DFT results

Q: What does DFT-HSE06 give for Be$_2$Mg$_5$ZnS$_8$ (No. 5)?
A: The density is 2.403 g/cm³, the mean distance to the nearest neighbour is 2.242 Å, the lattice constant a is 7.712 Å, the lattice constant b is 10.72 Å, the lattice constant c is 7.714 Å and the β of the conventional cell is 90.00 °.

Q: What does DFT-HSE06 give for SnSiGe$_2$Se$_8$ (No. 5)?
A: The density is 4.352 g/cm³, the mean distance to the nearest neighbour is 2.342 Å, the lattice constant a is 8.566 Å, the lattice constant b is 9.572 Å, the lattice constant c is 8.597 Å and the β of the conventional cell is 90.05 °.